compound & case & method & remark & result \\
\hline
free-standing HfO2 slab (parent phase: monoclinic P21/c, orientation: (010), cation layers: 6) & 2 N substituted for 3 O, 1× per 26 Å² surface cell on each side & r²SCAN+rVV10 & the same calculation in HSE06 missed its lab check; the k-mesh can miss a band edge & ionisation potential from the bulk valence band maximum averaged over the two faces 8.27 eV \\
a free-standing (011) film of 8 cation layers cut from polar orthorhombic (Pca21) ZrO2 & polar axis c, with 2 H2O taken up on each face per 38 Å² cell & one-shot HSE06 on r²SCAN+rVV10 orbitals and geometries & this method missed its lab check; it may have no barrier to the lower form; sensitive to the arrangement of H; only metastable; the k-mesh can miss a band edge & ionization energy from the bulk VBM at the positive polar surface 5.61 eV; bulk-referenced ionization potential of the negatively polarized surface 7.67 eV \\